DFT results

## Y₂Fe₂GaGe₂Si (P1, #1), double counting: fixed, bands: pbesol, kelvin: 600
PBEsol+DMFT at 600 K with a fixed double counting, paramagnetic results
DMFT bandgap E_g in the PM phase: 0.0 eV
DMFT mass enhancement: 2.30
Sommerfeld constant per formula unit calculated within DMFT: 47.7 mJ/(mol K²)
largest long-lived local moment of the paramagnet along a single axis from dynamical mean-field theory: 1.22 μ_B
largest instantaneous local magnetic moment along one axis from DMFT: 2.07 μ_B

## WNi₃ (C2/m, #12)
r2SCAN meta-GGA results
volumetric mass density: 12.85 g/cm3
E_coh per atom: 5.54 eV/atom
electronic density of states at the Fermi level N(E_F): 0.484 per eV per atom

## (0 0 1)-oriented BaIn₂BiSb surface (P2/m, #10)
r2SCAN+rVV10 results
E_surf: 0.44 J m⁻²

## Co7Pt (Fm-3m), (111) surface
r2SCAN meta-GGA results
E_surf: 2.12 J m⁻²

## Na₂VI₄ (I4₁/amd, #141)
r2SCAN+U+rVV10 results
volume per atom: 33.9 Å3/atom

## WC-type VN (P-6m2), (10-11) surface
r2SCAN meta-GGA results
E_surf: 3.28 J m⁻²

## In₂SiSe₅ (P2₁/c, #14)
r2SCAN+rVV10 results
total magnetic moment per atom: 0.00 μ_B/atom

## ZnGeF₄ (Pnma, #62)
r2SCAN meta-GGA results
total magnetic moment per atom: 0.00 μ_B/atom